Formula; Symmetry; Method; Result
In3Ti9O2; C2, no. 5; DFT-r2SCAN; enthalpy of formation -1.0 eV atom⁻¹
Co2CaBP; I4mm, no. 107; DFT-r2SCAN; "imaginary dielectric function ε_2 (interband only) at 0.5 eV 19; imaginary dielectric function ε_2 (interband only) at 0.75 eV 18; imaginary dielectric function ε_2 (interband only) at 1 eV 17; imaginary dielectric function ε_2 (interband only) at 1.25 eV 21; imaginary dielectric function ε_2 (interband only) at 1.5 eV 21; imaginary dielectric function ε_2 (interband only) at 2 eV 19"